C8H4N2O2 in P21/c by DD-r2SCANH => calculated band gap 5.7 eV
antimony arsenide in Pmma, ordering with Pmma symmetry, 33% of pairs unlike by DFT-LDA (remark: doubtful) => density of states within about 0.4 eV of the Fermi energy 0.214 states/eV per atom